Ca0.5Pb0.5Zr0.5Hf0.5O3/LaGa0.25Y0.75O3 on Ca0.5Pb0.5Zr0.5Hf0.5O3(001) / a dielectric-dependent hybrid+SOC / E_v(Ca0.5Pb0.5Zr0.5Hf0.5O3) - E_v(LaGa0.25Y0.75O3): 0.992 eV / computed bandgap of Ca0.5Pb0.5Zr0.5Hf0.5O3: 4.48 eV / computed bandgap of LaGa0.25Y0.75O3: 6.40 eV
K0.5Ag0.5SbO3/KTaO3 on NaTaO3(001) / a dielectric-dependent hybrid+SOC / E_v(K0.5Ag0.5SbO3) - E_v(KTaO3): 0.734 eV / computed bandgap of K0.5Ag0.5SbO3: 1.20 eV / computed bandgap of KTaO3: 3.87 eV